Computed values

Compound & Case & Method & Interatomic Re-Cl distance in the activated complex (bond made by the reaction) [Å] & r‡(Re-Cl), shorter of two cleaved bonds [Å] & Re-Cl distance at the transition state, a bond that the reaction breaks, longer of two [Å] & Lower bound on the imaginary frequency of the first-order saddle point [cm-1] \\
\hline
Re(0001) with 1.0 Cl/nm² on the terrace & etch step *ReCl2 + *Cl → ReCl3(g) (the Re is an adatom, and takes Cl from the terrace), periodic surface cell, 1.05 nm² in area & r2SCAN+rVV10 & 2.76 & 3.38 & 4.37 & 73 \\